MgGa2S2Se2 (space group C2, #5) | DFT-PBEsol | density: 3.930 g/cm³ | mean distance to the nearest neighbour: 2.348 Å | lattice constant a: 7.832 Å | lattice constant b: 10.40 Å | lattice constant c: 5.526 Å | β of the conventional cell: 133.6 °
face-centered cubic titanium | DFT-PBEsol | density: 4.749 g/cm³ | mean distance to the nearest neighbour: 2.871 Å | lattice constant a: 4.061 Å | mean distance from the Ti site to its 12 nearest neighbours: 2.871 Å; vs measured: Ti (fcc, Fm-3m): a = 4.02 Å (film, nanostructure, nanocrystalline, initial growth stage, ion-beam sputtered); Ti (hcp, P63/mmc): density 4.507 g/cm³ (293 K)
Ta3MoO6 (space group R3, #146) | DFT-PBEsol | density: 10.95 g/cm³ | mean distance to the nearest neighbour: 2.088 Å | lattice constant a: 4.825 Å | lattice constant c: 16.57 Å | mean distance from the Ta site to its 6 nearest neighbours: 2.111 Å
SiGa (space group F-43m, #216) | DFT-r2SCAN | density: 3.704 g/cm³ | lattice constant a: 5.597 Å
WSi2 (tungsten silicide) (space group P6/mmm, #191) | DFT-PBEsol | density: 9.680 g/cm³ | mean distance to the nearest neighbour: 2.512 Å | lattice constant a: 4.297 Å | lattice constant c: 2.575 Å | shortest distance from W to another atom: 2.575 Å; vs measured: WSi2 (tetragonal, I4/mmm): density 9.87 g/cm³ (theoretical density)
VMn2 (space group P-3m1, #164) | DFT-PBEsol | density: 7.894 g/cm³ | mean distance to the nearest neighbour: 2.411 Å | lattice constant a: 2.507 Å | lattice constant c: 6.216 Å | mean distance from the Mn site to its 12 nearest neighbours: 2.497 Å
Sc2Os2O7 (space group Fd-3m, #227) | DFT-r2SCAN | density: 7.953 g/cm³ | mean distance to the nearest neighbour: 2.043 Å | lattice constant a: 9.908 Å | mean distance from the Sc site to its 2 nearest neighbours: 2.145 Å
CuPbBi2 (space group P4/mmm, #123) | DFT-PBEsol | density: 11.25 g/cm³ | mean distance to the nearest neighbour: 3.059 Å | lattice constant a: 3.342 Å | lattice constant c: 9.102 Å | mean distance from the Cu site to its 14 nearest neighbours: 3.299 Å
ScBiO2S (space group I4mm, #107) | DFT-PBE | density: 6.531 g/cm³ | mean distance to the nearest neighbour: 2.353 Å | lattice constant a: 3.720 Å | lattice constant c: 11.68 Å | mean distance from the S site to its 22 nearest neighbours: 3.457 Å
Cs4TiSnI12 (space group R-3m) | DFT-PBE | density: 4.330 g/cm³ | mean distance to the nearest neighbour: 3.147 Å | lattice constant a: 8.458 Å | lattice constant c: 41.24 Å | mean distance from the Ti site to its 6 nearest neighbours: 2.779 Å
LiHfAu2 (space group Fm-3m, #225), 2 GPa | DFT-PBEsol | density: 14.40 g/cm³ | mean distance to the nearest neighbour: 2.789 Å | mean distance from the Hf site to its 8 nearest neighbours: 2.789 Å
ScNb2VB4 (space group P1, #1), ordered, space group P1, 59% unlike pairs | DFT-PBE | density: 6.017 g/cm³ | mean distance to the nearest neighbour: 2.095 Å | lattice constant a: 4.668 Å | lattice constant b: 6.223 Å | lattice constant c: 6.593 Å
FeCoCdPb (space group P4mm, #99) | DFT-PBEsol | density: 11.16 g/cm³ | mean distance to the nearest neighbour: 2.729 Å | lattice constant a: 3.177 Å | lattice constant c: 6.405 Å | mean distance from the Co site to its 14 nearest neighbours: 2.922 Å
CuGe2 (space group Fmmm) | DFT-PBEsol | density: 7.373 g/cm³ | mean distance to the nearest neighbour: 2.597 Å | lattice constant a: 5.056 Å | lattice constant b: 8.577 Å | lattice constant c: 8.676 Å | mean distance from the Cu site to its 10 nearest neighbours: 2.610 Å
LiCuHBr (space group R3m, #160) | DFT-PBE | density: 3.662 g/cm³ | mean distance to the nearest neighbour: 1.952 Å | lattice constant a: 3.767 Å | lattice constant c: 16.76 Å | mean distance from the H site to its 4 nearest neighbours: 2.024 Å
ordered ZnS0.2Te0.8 (space group R3m, #160) | DFT-PBE | density: 5.231 g/cm³ | mean distance to the nearest neighbour: 2.577 Å | lattice constant a: 4.278 Å | lattice constant c: 52.24 Å | mean distance from the Zn site to its 4 nearest neighbours: 2.619 Å
Pb4Mg4S7Se (space group Cm, #8) | DFT-PBEsol | density: 4.749 g/cm³ | mean distance to the nearest neighbour: 2.566 Å | lattice constant a: 16.55 Å | lattice constant b: 8.641 Å | lattice constant c: 6.011 Å | β of the conventional cell: 90.20 °
ZnGa2Se4 (zinc selenogallate) (space group Fmm2, #42) | DFT-PBEsol | density: 5.260 g/cm³ | mean distance to the nearest neighbour: 2.440 Å; vs measured: ZnGa2Se4 (defect chalcopyrite, I-4): density 5.21 g/cm³ (structure assignment uncertain)
strontiofluorite (strontium difluoride), +1.5% (001) biaxial strain | DFT-PBE | density: 4.090 g/cm³ | mean distance to the nearest neighbour: 2.549 Å | shortest distance from F to its first shell of neighbours: 2.549 Å | longest distance from F to its first shell of neighbours: 2.549 Å | strain normal to the (001) plane: -0.976 %; vs measured: unstrained SrF2 (fluorite, Fm-3m): density 4.24 g/cm³
ZrWO4 (space group Pc, #7) | DFT-PBE | density: 8.305 g/cm³ | mean distance to the nearest neighbour: 2.060 Å | lattice constant a: 5.091 Å | lattice constant b: 5.074 Å | lattice constant c: 5.374 Å | β of the conventional cell: 102.4 °
Rb3SbSe4 (space group I-42m, #121) | DFT-PBE | density: 2.965 g/cm³ | mean distance to the nearest neighbour: 2.860 Å | lattice constant a: 7.589 Å | lattice constant c: 13.50 Å | mean distance from the Sb site to its 4 nearest neighbours: 2.507 Å
AsNbO4 (space group P-4m2, #115) | DFT-PBEsol | density: 5.933 g/cm³ | mean distance to the nearest neighbour: 2.015 Å | lattice constant a: 3.501 Å | lattice constant c: 5.293 Å | mean distance from the As site to its 8 nearest neighbours: 2.274 Å
Mg8S4Te3Se (space group P3m1, #156) | DFT-PBE | density: 2.972 g/cm³ | mean distance to the nearest neighbour: 2.535 Å | lattice constant a: 8.553 Å | lattice constant c: 6.918 Å | mean distance from the Mg site to its 4 nearest neighbours: 2.619 Å
filled skutterudite LaRu4P12, -1% (001) biaxial strain | DFT-PBEsol | density: 5.929 g/cm³ | mean distance to the nearest neighbour: 2.336 Å | shortest distance from P to its first shell of neighbours: 2.270 Å | longest distance from P to its first shell of neighbours: 2.345 Å | strain normal to the (001) plane: 0.711 %